Computed values

1. AlGaSb2 (110) covered by ZrGa2: r2SCAN with HSE06 band edges (remark: this method failed its lab check) electron barrier 0.44 eV, hole barrier 0.41 eV
2. α-Ga2O3 (11-20) covered by YH2: r2SCAN with HSE06 band edges (remark: this method failed its lab check) electron barrier 0.01 eV, hole barrier 4.61 eV
3. Pt (111)/HfGeO4 (112): r2SCAN+rVV10 with HSE06 band edges electron barrier 3.28 eV
4. InAlP2 (001) covered by ZrNi: r2SCAN with HSE06 band edges (remark: this method failed its lab check) electron barrier 1.04 eV, hole barrier 1.19 eV
5. amorphous Nd2Zn2O5 on Si: r2SCAN with hybrid band edges (remark: a learned potential made the glass; this method failed its lab check; 4f levels left out) electron barrier 0.673 eV, hole barrier 2.53 eV
6. orthorhombic RuB2 (100)/rhombohedral KErS2 (0001) stack: r2SCAN+rVV10 with HSE06 band edges (remark: this method failed a lab check: a barrier's change between two metals on one substrate; 4f levels left out) electron barrier 2.95 eV, hole barrier 0.24 eV
7. hexagonal Nd (0001)/rhombohedral Sr3P2O8 (0001) stack: r2SCAN+rVV10 with HSE06 band edges (remark: this method failed a lab check: a barrier's change between two metals on one substrate; 4f levels left out) electron barrier 2.26 eV, hole barrier 5.28 eV
8. Pt-for-Ni substitution at the NiSi2/Si interface, NiSi2(110) ∥ Si(110), areal density 1.59 × 10¹⁴ cm⁻²: DFT-HSE06 (remark: another sort of site lies lower; an idealized interface; the same calculation in r2SCAN failed its lab check) electron barrier 0.47 eV, hole barrier 0.68 eV
9. β-Ga2O3 (010) covered by CaSi: r2SCAN with HSE06 band edges (remark: this method failed its lab check) electron barrier -0.10 eV, hole barrier 4.29 eV
10. MgCu2-type YNi2 (111)/hexagonal AgCoO2 (0001) stack: r2SCAN+rVV10 with HSE06 band edges (remark: this method failed a lab check: a barrier's change between two metals on one substrate) electron barrier 0.56 eV, hole barrier 2.24 eV
11. Si (100) covered by CuAl: r2SCAN with HSE06 band edges (remark: this method failed its lab check) electron barrier 0.59 eV, hole barrier 0.53 eV
12. Si (100) covered by CaSi, with Pt segregation: r2SCAN with HSE06 band edges (remark: this method failed its lab check) electron barrier 0.66 eV, hole barrier 0.46 eV
13. HfNi2Ga on O-terminated diamond(001): r2SCAN with HSE06 band edges (remark: this method failed its lab check) electron barrier 2.96 eV, hole barrier 2.34 eV
14. H-terminated diamond (110) covered by RhBi2: r2SCAN with HSE06 band edges (remark: this method failed its lab check) electron barrier 4.90 eV, hole barrier 0.39 eV
15. AlSb (001) covered by Zr: r2SCAN with HSE06 band edges (remark: this method failed a lab check: a barrier's change between two contacts on one III–V crystal; this method failed a lab check: a barrier's change between two nitrides or other such compounds on Si or Ge) electron barrier 0.81 eV, hole barrier 0.76 eV
16. GaN (10-10) covered by Ir: r2SCAN with HSE06 band edges (remark: this method failed its lab check) electron barrier 1.51 eV, hole barrier 1.64 eV [measured: Ir on GaN: Schottky barrier for electrons = 0.69 eV]
17. tetragonal FeNi (001)/tetragonal Cu2CdGeSe4 (001) stack: r2SCAN+rVV10 with HSE06 band edges (remark: this method failed a lab check: a barrier's change between two metals on one substrate) electron barrier 0.35 eV, hole barrier 0.47 eV
18. CrB-type NiB (111)/trigonal Pr2O2S (01-11) stack: r2SCAN+rVV10 with HSE06 band edges (remark: this method failed a lab check: a barrier's change between two metals on one substrate; 4f levels left out) electron barrier 1.52 eV, hole barrier 2.36 eV
19. InP (100) covered by Au: r2SCAN with HSE06 band edges (remark: this method failed a lab check: a barrier's change between two contacts on one III–V crystal; this method failed a lab check: a barrier's change between two nitrides or other such compounds on Si or Ge) electron barrier 0.50 eV, hole barrier 0.84 eV [measured: Au on InP: Schottky barrier for electrons = 0.5 eV (single crystal, (110) face, approximate; Fermi level pinning below conduction band at small Au coverage, clean cleaved surface, photoemission), Schottky barrier for holes = 0.76 eV (300 K, p-type, vacuum-cleaved surface, capacitance-voltage)]
20. ScSi on Si(001), with segregated La: r2SCAN with HSE06 band edges (remark: this method failed its lab check) electron barrier 0.27 eV, hole barrier 0.85 eV
21. I4/mmm In(101) on P63/mmc MoS2(0001): r2SCAN+rVV10 with HSE06 band edges (remark: this method failed a lab check: a barrier's change between two metals on one substrate) electron barrier 0.39 eV, hole barrier 1.06 eV
22. cubic CoSi2 (111)/trigonal SrMg2Sb2 (0001) stack: r2SCAN+rVV10 with HSE06 band edges (remark: this method failed a lab check: a barrier's change between two metals on one substrate) electron barrier 0.89 eV, hole barrier 0.41 eV
23. AlN (0001) covered by ErAu: r2SCAN with HSE06 band edges (remark: this method failed its lab check; 4f levels left out) electron barrier 2.60 eV, hole barrier 3.01 eV
24. 1L arsenene in contact with TaC (100): r2SCAN+rVV10 with HSE06 band edges (remark: this method failed a lab check: a barrier's change between two contacts, against spectra) electron barrier 0.286 eV, hole barrier 1.818 eV
25. InAlAs2 (001) covered by Nb3Ga2: r2SCAN with HSE06 band edges (remark: this method failed its lab check) electron barrier 0.72 eV, hole barrier 0.64 eV
26. InP (100) covered by NiGe: r2SCAN with HSE06 band edges (remark: this method failed a lab check: a barrier's change between two contacts on one III–V crystal; this method failed a lab check: a barrier's change between two nitrides or other such compounds on Si or Ge) electron barrier 0.30 eV, hole barrier 1.04 eV
27. VSi2 on Si(110), with segregated B: r2SCAN with HSE06 band edges (remark: this method failed its lab check) electron barrier 0.88 eV, hole barrier 0.24 eV
28. Si (111) covered by HfPd3: r2SCAN with HSE06 band edges (remark: this method failed its lab check) electron barrier 0.58 eV, hole barrier 0.53 eV
29. interface between amorphous Al0.8Sc0.2O1.09N0.27 and GaN: r2SCAN with hybrid band edges (remark: a learned potential made the glass; this method failed a lab check: barrier for electrons) electron barrier 1.819 eV
30. HfIr3 on 3C-SiC(001): r2SCAN with HSE06 band edges (remark: this method failed its lab check) electron barrier 0.52 eV, hole barrier 1.70 eV
31. amorphous Ga2Hf2O7 on GaN: r2SCAN with hybrid band edges (remark: a learned potential made the glass; this method failed a lab check: barrier for electrons) electron barrier 1.56 eV
32. Ge (110) covered by YCu5: r2SCAN with HSE06 band edges (remark: this method failed its lab check) electron barrier 0.38 eV, hole barrier 0.27 eV